Q: What does r²SCAN give for AlCu3Sc2 (space group P63/mmc, No. 194)?
A: The average Bader charge of Sc is 1.49 e, the average Bader charge of Cu is -1.18 e and the average Bader charge of Al is 0.57 e.

Task: estimate the r²SCAN result for MgZr2Zn (space group P4mm).
Answer: average Bader charge of Mg 1.19 e, average Bader charge of Zr 0.12 e and average Bader charge of Zn -1.44 e

Q: What does r²SCAN+rVV10 give for RbAtBr2 (space group R-3m)?
A: The average Bader charge of Rb is 0.86 e, the average Bader charge of At is 0.28 e and the average Bader charge of Br is -0.57 e.

Q: What does r²SCAN give for Ni5Sc2As3 (space group Cmc21, No. 36)?
A: The average Bader charge of Sc is 1.58 e, the average Bader charge of Ni is -0.19 e and the average Bader charge of As is -0.75 e.

Task: estimate the r²SCAN result for CaCo2BP (space group I4mm).
Answer: average Bader charge of Ca 1.41 e, average Bader charge of Co -0.04 e, average Bader charge of B -0.52 e and average Bader charge of P -0.80 e

Task: estimate the r²SCAN result for Sn4In4Sr3 (space group Immm, No. 71).
Answer: average Bader charge of Sr 1.38 e, average Bader charge of In -0.15 e and average Bader charge of Sn -0.88 e

Q: What does r²SCAN+rVV10 give for RuLa3Sb (space group Pnma, No. 62)?
A: The average Bader charge of La is 1.18 e, the average Bader charge of Ru is -1.84 e and the average Bader charge of Sb is -1.69 e.

Task: estimate the r²SCAN+U result for FeAl2O4 (space group P1).
Answer: average Bader charge of Fe 1.43 e, average Bader charge of Al 2.58 e and average Bader charge of O -1.65 e

Task: estimate the r²SCAN+rVV10 result for Mg2La6ON (space group Fm-3m, No. 225).
Answer: average Bader charge of La 0.83 e, average Bader charge of Mg -0.80 e, average Bader charge of O -1.48 e and average Bader charge of N -1.87 e

Task: estimate the r²SCAN result for Pt2Y3Ca (space group Pmc21, No. 26).
Answer: average Bader charge of Ca 1.29 e, average Bader charge of Y 1.48 e and average Bader charge of Pt -2.87 e

Task: estimate the r²SCAN result for Sc2MgPd9 (space group P4/mmm).
Answer: average Bader charge of Sc 1.66 e, average Bader charge of Mg 1.61 e and average Bader charge of Pd -0.55 e

Q: What does r²SCAN give for Al3MgLiH12 (space group P21/c, No. 14)?
A: The average Bader charge of Li is 0.90 e, the average Bader charge of Mg is 1.69 e, the average Bader charge of Al is 2.31 e and the average Bader charge of H is -0.79 e.

Q: What does r²SCAN give for CsCO3 (space group P21/c, No. 14)?
A: The average Bader charge of Cs is 0.92 e, the average Bader charge of C is 2.30 e and the average Bader charge of O is -1.07 e.

Q: What does r²SCAN+rVV10 give for TaRb5S4F2 (space group Amm2, No. 38)?
A: The average Bader charge of Rb is 0.85 e, the average Bader charge of Ta is 2.09 e, the average Bader charge of S is -1.14 e and the average Bader charge of F is -0.88 e.

Q: What does r²SCAN give for InScLi2S4 (space group P2/m, No. 10)?
A: The average Bader charge of Li is 0.91 e, the average Bader charge of Sc is 1.90 e, the average Bader charge of In is 1.47 e and the average Bader charge of S is -1.30 e.

Task: estimate the r²SCAN result for Au5Ca4Ge3 (space group Cm, No. 8).
Answer: average Bader charge of Ca 1.43 e, average Bader charge of Au -0.96 e and average Bader charge of Ge -0.31 e

Task: estimate the r²SCAN result for Zr3Y (space group P-6m2, No. 187).
Answer: average Bader charge of Y 0.72 e and average Bader charge of Zr -0.16 e

Q: What does r²SCAN give for InAu2Mg (space group Fm-3m, No. 225)?
A: The average Bader charge of Mg is 1.64 e, the average Bader charge of Au is -1.14 e and the average Bader charge of In is 0.64 e.

Q: What does r²SCAN+rVV10 give for C9H20N2O4 (space group P21, No. 4)?
A: The average Bader charge of C is 0.46 e, the average Bader charge of H is 0.17 e, the average Bader charge of O is -1.28 e and the average Bader charge of N is -1.19 e.

Q: What does r²SCAN give for VTiNaS4 (space group Cm, No. 8)?
A: The average Bader charge of Na is 0.87 e, the average Bader charge of Ti is 1.87 e, the average Bader charge of V is 1.55 e and the average Bader charge of S is -1.07 e.

Task: estimate the r²SCAN result for In4Ag3Cu2 (space group C2/m, No. 12).
Answer: average Bader charge of Cu -0.23 e, average Bader charge of Ag -0.23 e and average Bader charge of In 0.29 e

Q: What does r²SCAN give for Ca2Sr5Ba (space group Pbam, No. 55)?
A: The average Bader charge of Ba is 0.51 e, the average Bader charge of Sr is 0.42 e and the average Bader charge of Ca is -1.30 e.

Q: What does r²SCAN give for Mg8RhBi2 (space group C2/m)?
A: The average Bader charge of Mg is 1.35 e, the average Bader charge of Rh is -5.96 e and the average Bader charge of Bi is -2.41 e.

Q: What does r²SCAN+rVV10 give for GaK3Cl6 (space group Cmc21, No. 36)?
A: The average Bader charge of K is 0.86 e, the average Bader charge of Ga is 1.66 e and the average Bader charge of Cl is -0.71 e.